Simulation summary

DFT-PBEsol run on Ti3Li [P4/mmm] finished: lowest optical-branch frequency at the BZ center (negative for an imaginary mode) = 133.3 1/cm
DFT (r2SCAN) run on Zr4AlAsN2 [No. 187] finished: density of states N(E) averaged over approximately EF ± 0.2 eV = 0.326 states/eV per atom
DFT-PBEsol run on beryllium cadmium zinc sulfide (BeCd2ZnS4) [No. 160], uniaxial ε_[11-20] = +2.4%, ε⊥ = 0 finished: lowest optical-branch frequency at the BZ center (negative for an imaginary mode) = 35.80 1/cm, direction-averaged optical dielectric constant = 6.076, long-wavelength refractive index n∞ averaged over polarisation directions = 2.465
DFT-PBEsol run on Sc3Zr2TiCo6 intermetallic [No. 65], under biaxial strain of +2.4% in the (001) plane finished: density of states N(E) averaged over approximately EF ± 0.4 eV = 0.793 states/eV per atom, spin polarization near EF = 5.69 %, maximum spin magnetic moment on a single atom = 0.589 μ_B, strain energy Es = 12.75 meV atom⁻¹, average of the two in-plane principal stresses (tension taken as positive) = 6.135 GPa